First-principles data

Task: estimate the r2SCAN+rVV10 result for a free-standing rock-salt (Fm-3m) MgO(110) slab with 10 cation layers (2×2 cell, with 1 × (O replaced by 2 F) on each face per 50 Å² cell) (remark: not checked against measurements).
Answer: mean bond length of F bound to 2 cations (at the surface) 1.89 Å, mean Bader charge of F bound to 2 cations (at the surface) -0.87 e, mean bond length of F bound to 3 cations (at the surface) 2.03 Å, mean Bader charge of F bound to 3 cations (at the surface) -0.90 e, mean bond length of O bound to 4 cations (at the surface) 2.02 Å and mean Bader charge of O bound to 4 cations (at the surface) -1.63 e

Task: estimate the r2SCAN+rVV10 result for an unsupported 6-cation-layer (001) slab cleaved from ferroelectric o-Hf0.5Zr0.5O2 (Pca21) (polar axis c, Hf and Zr in alternate planes, with 1 × (O replaced by N on the positive face and O replaced by F on the negative face) per 26 Å² cell) (remark: not checked against measurements).
Answer: mean bond length of F bound to 2 cations (at the polarization's negative face) 2.14 Å, mean Bader charge of F bound to 2 cations (at the polarization's negative face) -0.77 e, mean bond length of O bound to 2 cations (at the polarization's negative face) 1.99 Å, mean Bader charge of O bound to 2 cations (at the polarization's negative face) -1.20 e, mean bond length of O bound to 3 cations (at the polarization's negative face) 2.17 Å and mean Bader charge of O bound to 3 cations (at the polarization's negative face) -1.35 e

Task: estimate the r2SCAN+rVV10 result for a free-standing ZrO2 slab (parent phase: tetragonal P42/nmc, orientation: (100), cation layers: 8) (indices w.r.t. 3.6×3.6×5.2 Å cell, O swapped for 2 F on both sides, 3× per side per 37 Å²) (remark: not checked against measurements; it may have no barrier to the lower form; only metastable).
Answer: mean bond length of F bound to 2 cations (inside the film) 2.25 Å and mean Bader charge of F bound to 2 cations (inside the film) -0.82 e

Q: What does r2SCAN+rVV10 give for an unsupported w-ZnO(10-10) film (P6_3mc, 6 cation layers) (2×1 cell, with 1 × (O replaced by 2 F) on each face per 34 Å² cell) (remark: not checked against measurements)?
A: The mean bond length of F bound to 2 cations (at the surface) is 1.98 Å, the mean Bader charge of F bound to 2 cations (at the surface) is -0.73 e, the mean bond length of F bound to 3 cations (at the surface) is 2.05 Å, the mean Bader charge of F bound to 3 cations (at the surface) is -0.78 e, the mean bond length of O bound to 3 cations (at the surface) is 1.88 Å and the mean Bader charge of O bound to 3 cations (at the surface) is -1.22 e.